Task: estimate the HSE06 result for CdTiN2 (#122) (on the lattice of ZnTiN2).
Answer: theoretical band gap 2.56 eV

Task: estimate the HSE06+D3 result for BiSbS3 (#12).
Answer: theoretical band gap 1.59 eV

Q: What does HSE12s give for Co4NiPt4Cu (#8) (at 1.5 GPa)?
A: The theoretical band gap is 0.00 eV.

Task: estimate the HSE06 result for SbGa3Se4Te2 (#8) (+0.8% uniaxial strain along [100]).
Answer: theoretical band gap 1.38 eV